According to r2SCAN molecular dynamics, the O recoil in InGaZnO4 (indium gallium zinc oxide) (layered, Ga/Zn ordering, b < a < c, PKA with 2 Ga and 2 Zn nearest neighbours, 182 atoms at 0 K, fired in the [0.73 1 0.09] direction, 38° from the closest bond, track passing 0.5 Å from the O atom 3.2 Å ahead, one simulation of a 15.7 eV kick) (remark: may be off, as a trajectory didn't conserve energy well) has a minimum In–In distance reached in the cell of 3.12 Å, a d_min(In–O) reached in the cell of 2.00 Å, a d_min(In–Zn) reached in the cell of 3.20 Å, a minimum O–O distance reached in the cell of 1.35 Å, a d_min(O–Zn) reached in the cell of 1.62 Å and a minimum Zn–Zn distance reached in the cell of 2.48 Å.